Simulation summary

| Formula | Space group | Functional | Remark | Result |
|---|---|---|---|---|
| (001) BaSiS3 surface | P2_1/c | r2SCAN+rVV10 | perhaps lowered by a distortion | γ_surf 0.51 J m⁻² |
| Ti2AlC(0001) on top of SiC(111)A [F-43m], fit 2 | - | r2SCAN+rVV10 | this method failed a lab check: work of separation | work per unit area to separate the interface into two free surfaces 5.38 J m⁻² |